crystal  space group  case  method  remark  low-field Hall coefficient R_0 for H ∥ a at T = 295 K [×10⁻¹⁰ m³/C]  R_H (ordinary, B → 0, B ∥ c, T = 295 K, negative if electron-like) [×10⁻¹⁰ m³/C]  orientationally averaged weak-field ordinary Hall coefficient at 295 K [×10⁻¹⁰ m³/C]
CaPt5  P6/mmm  r2SCAN structure  HSE06 + Boltzmann transport with a constant mean free path  the same calculation in r2SCAN missed its lab check; the mean Hall coefficient's sign depends on the scattering that is assumed  -2.50  -0.685  -1.89